Calculated properties

Calculations on HfCl4 adsorbed on a full inhibitor layer of 2,2,6,6-tetramethyl-3,5-heptanedione (enol) (bound by Hthd + OH* → C11H19O2* + H2O; 1.7 per nm²), less one molecule per cell, on amorphous HfO2 with 6.7 OH per 100 Å² of surface (1.19 nm² cell) with transition-state theory on rev-vdW-DF2//r2SCAN+rVV10 (remark: not checked against measurements; one patch of a glass that a learned potential made; with estimated vibrations) yield a Arrhenius activation energy of molecular desorption (250 °C) of 2.16 eV, a log10 of the rate constant of molecular desorption in s⁻¹ (150 °C) of -7.5, a log10 of the rate constant of molecular desorption in s⁻¹ (250 °C) of -2.6 and a log10 of the rate constant of molecular desorption in s⁻¹ (350 °C) of 0.8.
Calculations on the reaction SiPh(OMe)3 → C9H13O3Si* + H* (by C-H scission; SiPh(OMe)3 = trimethoxy(phenyl)silane) on clean (110) surface of molybdenum (1.12 nm² cell, gas at 10 Pa) with transition-state theory on rev-vdW-DF2//r2SCAN+rVV10 (remark: this method missed its lab check on sticking probabilities; crowded by its periodic images; with estimated vibrations) yield a Arrhenius activation energy of the reaction from the adsorbed state (250 °C) of 0.73 eV, a log10 of the rate constant of the reaction from the adsorbed state in s⁻¹ (250 °C) of 5.2, a log10 of the reverse rate constant in s⁻¹ (250 °C) of 0.2 and a log10 of the reaction probability per collision (250 °C) of 0.0.
With r2SCAN+rVV10, we obtain for monolayer H-MoTe2 on a polar monolayer of CuInP2S6 (√3×√3 on 1×1 cells, rotated by 30°, the polar layer strained to fit, as the polar layer's dipole switches from away from H-MoTe2 to toward it) (remark: not checked against measurements) a change in energy of -2.02 meV/Å², a change in the electrostatic potential step (vacuum above minus below) of 1.071 V, a change in the conduction band offset (H-MoTe2's edge minus the polar layer's) of -0.639 eV and a change in the mean electrostatic potential at H-MoTe2's atoms relative to the polar layer's of 0.589 V.
With HSE06 (partly with r2SCAN force constants) + T-matrix and Boltzmann transport, we obtain for carbon on the oxygen site (C_O) in beta-Ga2O3 (C2/m, No. 12) (threefold (two tetrahedral Ga neighbors) O site, neutral, C relaxed off the site, 1e20 defects/cm³, axes b < c < a) (remark: the same calculation in r2SCAN missed its lab check) a lattice thermal conductivity at 300 K (along a) of 11.3 W/(m K), a lattice thermal conductivity at 300 K (along b) of 17.5 W/(m K) and a lattice thermal conductivity at 300 K (perpendicular to a and b) of 15.1 W/(m K).
With harmonic transition-state theory on RPBE//rev-vdW-DF2, we obtain for CHNHC(a) → CNHC(a) + H(a) on the Ni(111) facet a log10 of the forward rate constant in s⁻¹ (200 °C) of 3.4, a log10 of the forward rate constant in s⁻¹ (300 °C) of 5.2, a log10 of the forward rate constant in s⁻¹ (400 °C) of 6.4 and a log10 of the backward rate constant in s⁻¹ (300 °C, per site at unit coverages) of 6.7.
Calculations on the reaction SeOF(g) → SeF(g) + O(g) with ωB97M-V//ωB97X-D3(BJ) (remark: not checked against measurements) yield a bond dissociation energy at 0 K of 4.26 eV.
Calculations on a nickel interstitial (Ni_i) in tetragonal GeSi3 (P-4m2, No. 115) (an ordered alloy) with DFT (r2SCAN) (remark: may be far off, from a poor partition) yield a Bader charge of the Ni atom (defect charge 0) of -0.25 e.
With r2SCAN+rVV10, we obtain for the reaction Si-N + NH3 → Si-NH2 + H-N of one molecule with one Si-N bond in amorphous SiBCN with 8% H (modelled as Si28B24N54C8H10) (lowest found in a search over such bonds) (remark: this method missed its lab check on reaction energies; the glass is a bond-switching model; this glass's gap and easiest reactions may be those of defects) a reaction energy (from the free gas and the empty glass, negative if favourable) of -1.71 eV.
Calculations on the gas-phase dissociative electron attachment e⁻ + SiF2(SH) → SiF(SH)⁻ + F with r2SCAN-D4//ωB97X-D3(BJ) (remark: not checked against measurements) yield a thermochemical threshold energy at 0 K of 4.10 eV.
Calculations on H2O adsorbed on a full inhibitor layer of ethanol (bound by EtOH + OH* → C2H5O* + H2O; 4.1 per nm²) on amorphous TiO2 with 4.1 OH per 100 Å² of surface (1.46 nm² cell) with optB88-vdW//r2SCAN+rVV10 (remark: r2SCAN+rVV10 missed its lab check on layers' densities and losses; one patch of a glass that a learned potential made) yield a molecular adsorption energy (negative if bound) of -0.78 eV.
With PBE0-D3(BJ)//ωB97X-D3(BJ), we obtain for dissociative ionization of gaseous Mo(CO)(N2) by electron impact to give Mo(CO) + N2⁺ + 2 e⁻ (remark: not checked against measurements; a ground state's spin is unsure) a thermochemical threshold energy at 0 K of 16.63 eV.
Calculations on Zn on Al's site in zinc-blende AlP (F-43m) (charge -1, no free-carrier scattering, 1e20 defects/cm³) with HSE06 (partly with r2SCAN force constants) + T-matrix and Boltzmann transport (remark: the same calculation in r2SCAN missed its lab check on dopants that give free carriers) yield a mean phonon-defect scattering rate from the mass change alone (1 THz) of 0.075 ns⁻¹, a mean phonon-defect scattering rate from the mass change alone (1.5 THz) of 0.48 ns⁻¹, a mean phonon-defect scattering rate from the mass change alone (2 THz) of 2.2 ns⁻¹, a mean phonon-defect scattering rate from the mass change alone (3 THz) of 43 ns⁻¹, a mean phonon-defect scattering rate from the mass change alone (4 THz) of 61 ns⁻¹ and a mean phonon-defect scattering rate from the mass change alone (6 THz) of 33 ns⁻¹.
With ωB97M-V/SMD//B3LYP-D4, we obtain for Si-C cleavage by F⁻(aq) in Si(OH)3-CH2SiH3 (cluster model for SiC or SiCO) (2 further explicit waters, etchant at 1 mol/L, associative path) (remark: this method missed its lab check) a Gibbs energy of the reactant complex relative to the separated reactants (25 °C) of 0.1 kJ/mol, a Gibbs energy of the first transition state relative to the separated reactants (Si-F forms, 25 °C) of 35.1 kJ/mol, a Gibbs energy of the intermediate relative to the separated reactants (adduct, 25 °C) of 26.3 kJ/mol, a Gibbs energy of the second transition state relative to the separated reactants (Si-C breaks and H transfer, 25 °C) of 117.2 kJ/mol and a Gibbs energy of the product complex relative to the separated reactants (25 °C) of -60.0 kJ/mol.
Calculations on an extra Cu atom in amorphous W2C (relaxed from the largest voids, mean over sites) with RPBE on r2SCAN geometries (remark: the same calculation in r2SCAN missed its lab check; a learned potential made the glass; other atoms move most in some hops; the glass settled further at some sites; single hops understate the barrier to diffusion) yield a barrier of the easiest single hop of 2.05 eV and a solution energy at the easiest hop's saddle (against bulk Cu) of 2.95 eV.
Calculations on a hydrogen interstitial paired with titanium on the aluminum site (H_i–Ti_Al) in AlN (charge 0, Cs symmetry, local vibrational mode: the 2nd highest of 3) with DFT (r2SCAN) yield an isotope shift of the harmonic wavenumber (D in place of the defect's H) of -403.8 cm-1 and a harmonic H/D wavenumber ratio (D in place of the defect's H) of 1.383.
Calculations on the tetragonal (P42/nmc) phase of Hf0.5Zr0.5O2 doped with Mg on 3.12% of cation sites, with 1.56% of the O sites vacant for charge compensation (stress-free, one quasi-random Zr16Hf15MgO63 cell) with hybrid DFT (HSE06) (remark: not checked against measurements) yield a shortest edge of the pseudocubic cell of 5.069 Å, a middle edge of the pseudocubic cell of 5.070 Å and a longest edge of the pseudocubic cell of 5.183 Å.
Calculations on Y-substituted wurtzite Al0.67Sc0.33N (16.7% cation-site substitution) ((0001) film at +3% biaxial strain, one quasi-random Al24Sc16Y8N48 cell) with r2SCAN+rVV10 (remark: not checked against measurements) yield a lattice constant a of 3.506 Å and a lattice constant c of 4.767 Å.
With DFT (PBEsol), we obtain for randomly placed Al vacancies in Al5W (P6322) (6.2 per 100 lattice sites, or 8% of the Al sites) (remark: many defects may have changed form on relaxing) a density of 5.75 g/cm³ and a volume change from the perfect crystal with as many sites (uncertain by 0.5 points or more) of -1.8 %.
Calculations on acetic acid adsorbed on Si(111), with one H on each top Si atom (coverage 0.87 per nm², reacted: C2H5O2 (with H from the surface, on Si)) with RPBE-D3//r2SCAN+rVV10 (remark: not checked against measurements; other products may be lower) yield a reactive adsorption energy from the gas (negative if exothermic) of -0.71 eV.
Calculations on the etch step (*O)2SiF2 + PF3(g) → (*O)SiF3 + *OPF2 (PF3 breaking the Si-O back bond; once the site has reacted with 1 HF) on SiO2 (amorphous, OH surface density 4.1/nm²) (at the Si that starts bonded to F at 1.57, F at 1.58, O at 1.60 and O at 1.61 Å, whose 1.61 Å bond breaks, 1.45 nm² cell) with HSE06-D3(BJ)//r2SCAN+rVV10 with a ωB97M-V cluster correction (remark: r2SCAN+rVV10 missed its lab check on barriers; one patch of a glass that a learned potential made; one site of one small amorphous model; the surface is metastable, as it has a lower form) yield an activation barrier (from the adsorbed state) of 2.13 eV, a transition-state energy (relative to the separated reactants) of 1.55 eV, a reverse barrier of 1.79 eV and an overall barrier (largest rise from any state to a later one) of 2.13 eV.
With HSE06 ΔSCF, we obtain for a Si atom (bonded to 1 H at 1.49 Å and 3 Si at 2.28 to 2.33 Å; bonded to the added H; 1.0 Å into the Si0.75Ge0.25 from the interface) at interstitial H (charge -1; at the interface) in a stack of SiO2 on Si0.75Ge0.25(110) strained to Si (remark: atoms' shifts narrowly missed their lab check; one small model of the interface; the frozen core made Si's shifts 12% too large in test molecules) a core-level Si 2p binding-energy shift (relative to the mean line inside the Si0.75Ge0.25 without the defect) of -0.83 eV.
With PBEsol on r2SCAN geometries, we obtain for the SISF on (111) in cubic ScAl3 (Pm-3m, No. 221) (with a shift of 1/3[-1-12], under 2% tensile biaxial strain in the plane) (remark: the same calculation in r2SCAN missed its lab check) a fault energy of 167 mJ/m².
With rev-vdW-DF2, we obtain for the surface reaction CH3CH2CH3(a) → CH3CH2CH2(a) + H(a) on the N termination of ε-TaN(10-11) a C-H distance in the transition state (breaking bond) of 1.48 Å, a magnitude of the transition state's imaginary frequency (rigid slab) of 1057 cm-1, a net Bader charge on the adsorbate in the transition state of -0.38 e and a zero-point correction to the forward barrier of -0.14 eV.
Calculations on the reaction SiMe3(NMe2) → SiMe3* + NMe2* (dissociative adsorption) on β-Si3N4(0001), bare (1.50 nm² cell) with RPBE//r2SCAN+rVV10 (remark: not checked against measurements) yield an adsorption energy before reaction (negative if bound) of -0.66 eV and a reaction energy (from the separated reactants to the product) of -0.94 eV.